- α-cristobalite SiO2(101) with a single-silanol density of 4.9 nm⁻², band of the Si-O stretch of OH bonded to Si (mixed with the motion of the slab's own bonds; one mode per cell) at the reacting site after the step O-HfCl3* + H2 → O-HfHCl2* + HCl (earlier: HfCl4 binds at O-H and loses Cl as HCl), cell area 1.6 nm²: rev-vdW-DF2 (remark: such values missed their lab check in r2SCAN+rVV10; the product may have lower forms) ω_harm 898 cm-1